Computed values

Q: What does DFT-LDA give for lithium- and boron-codoped wurtzite ZnO, with 8.33% and 8.33% of cation sites occupied, respectively (zero external stress, random alloy modelled by one Zn40Li4B4O48 SQS) (remark: not checked against measurements)?
A: The longitudinal wave velocity along the c axis at constant electric displacement is 6.44 km/s.

Task: estimate the DFT (PBEsol) result for hexagonal wurtzite AlN with a cation-site Si fraction of 4.17% and an anion-site C fraction of 4.17% (zero external stress, random alloy modelled by one Al46Si2C2N46 SQS).
Answer: longitudinal wave velocity along the c axis at constant electric displacement 10.85 km/s